DFT results

Within HSE06-D3(BJ)//r2SCAN+rVV10, the reaction Sn(tfac)* + 3 F* → Sn vacancy + SnF3(tfac)(g) (tfac = trifluoroacetylacetonate) at a top Sn atom (originally bonded to 5 O and 1 F) on rutile SnO2(110) fluorinated to a coverage of 9.3 F atoms/nm² (1.29 nm² cell) (remark: not checked against measurements; sensitive to the slab's thickness) is found to have a desorption energy of the etching product of 5.21 eV.